Calculated properties

Within r²SCAN ΔSCF, the (O_{N} + H_{i}) complex in hexagonal BN (at the measured lattice, charge 0, atom: O with 3 B at 1.43 to 1.72 Å, part of the defect) (remark: such values missed their lab check) is found to have a core-level O 1s binding-energy shift (relative to O on N's site at charge +1) of -2.51 eV, an initial-state part of the O 1s shift (relative to O on N's site at charge +1) of -2.43 eV and a final-state (screening) part of the O 1s shift (relative to O on N's site at charge +1) of -0.08 eV.
Within r²SCAN+rVV10//rev-vdW-DF2, the reaction Rh(C2H4)2(acac)* → Rh(C2H4)2* + acac* on Rh(211) precovered with 5.6 Al per nm² (1.78 nm² cell, acac: acetylacetonate) (remark: the same calculation in rev-vdW-DF2 missed its lab check on clean surfaces' barriers; it may split as it lands; the slab's lower magnetic state isn't used) is found to have an activation barrier from the adsorbed reactant of 0.20 eV.
Zn at the Ta-terminated Cu(111)/B1-TaN(111) coincidence interface (one solute atom per 0.72 nm², matched at 13:9 surface cells, rotated by 13.9°, TaN strained by -2.3% and -2.3%) was studied in GGA-PBEsol (remark: not checked against measurements; an idealized interface, with no sites tried inside the TaN; the partner has distorted), where its segregation energy from a substitutional site in bulk Cu (negative if bound) (most stable site) equals -0.07 eV.
An ordered monolayer of the sulfonic acid C18H38O3S (R-SO3H → RSO3* + H*, R = octadecyl, H* on a surface anion) on pristine (110) surface of rutile SnO2 (4.66 molecules per nm², 2 per cell) was studied in rev-vdW-DF2 (remark: this kind of calculation missed its lab check; sensitive to the slab's thickness; such tilts were far too large; not every molecule is bonded to the surface), where its mean tilt of the tails from the surface normal equals 37.5 degrees.
Within HISS, Cd_{Zr} in baddeleyite (ZrO2) (net spin 1 μB at charge +1 and 0 μB at charge 0) (remark: the same atoms are lower as another defect; such values missed their lab check) is found to have a vertical emission energy if radiative (electron capture at charge +1) of 3.49 eV.
interstitial F at the coincidence interface of tetragonal MoSi2(110) with Ru(0001) (one solute atom per 1.24 nm², matched at 7:19 surface cells, rotated by 4.2°, Ru strained by 1.6% and 1.3%) was studied in RPBE (remark: the same calculation in r2SCAN missed its lab check; an idealized interface, with no sites tried inside the Ru; the conductor would break within itself first), where its Rice-Wang change in the work of separation per solute atom (negative if embrittling) (solute on the Ru fracture surface) equals -3.38 eV.
Within LAK on r²SCAN geometries, a Ga atom (bonded to 4 O; 3.01 Å from the defect) at interstitial H (charge -1; as H on metal; nearest metals Zn at 1.6 Å, Zn at 1.7 Å, Ga at 3.0 Å, Ga at 3.1 Å and Zn at 3.6 Å) in amorphous phase of In-Ga-Zn-O with 1:1:4 cation stoichiometry (remark: such values missed their lab check; a learned potential made the glass; usually not the lowest form at this charge) is found to have a quadrupole coupling C_Q of ⁷¹Ga of -14.9 MHz.
The reaction Si-Si + H2 → Si-H + H-Si of one molecule with one Si-Si bond in non-crystalline SiOₓ of composition x = 1.5 (Si44O66 cell) (at one 2.36 Å bond picked for a low transition state and for a low product, with the attacked Si bonded to 2 O and 2 Si, and the leaving Si to 2 O and 2 Si at angles of 100°, 101° and 108° to the bond) was studied in r²SCAN on r²SCAN+rVV10 geometries (remark: barely checked against measurements; the glass is a bond-switching model; other bonds change too; probably about 0.2 eV too low, to judge by coupled cluster on molecules; the highest of 2 saddles), where its transition-state energy (relative to the free gas and the empty glass) equals 1.85 eV and its activation barrier (from the molecule's lowest state beside the bond) equals 1.43 eV.